DFT results

At the r2SCAN+rVV10 level, the reaction N-H* + Ir(MeCp)(chd) → N-Ir(chd)* + MeCpH (Ir(MeCp)(chd) = (1,3-cyclohexadiene)(methylcyclopentadienyl)iridium) on NH2/NH-terminated amorphous Si3N4 (4.3 NH2/nm², 4.3 NH/nm²) (1.16 nm² supercell) (remark: one patch of a glass that a learned potential made; the slab has a lower form) shows a Bader charge of the reacting Ir atom at the transition state of 0.74 e. At the r2SCAN+rVV10 level, the reaction Hf(NMe2)4 → C8H23HfN4* + H* (by C-H scission; Hf(NMe2)4 = tetrakis(dimethylamido)hafnium) at a full inhibitor layer of aniline (bound by aniline → aniline*; 1.3 per nm²) on clean Ir(111) (1.59 nm² supercell) (remark: an unconfirmed saddle) shows a Bader charge of the reacting Ir atom at the transition state of 0.00 e, a Bader charge of the reacting C atom at the transition state of 0.38 e and a Bader charge of the reacting H atom at the transition state of 0.01 e.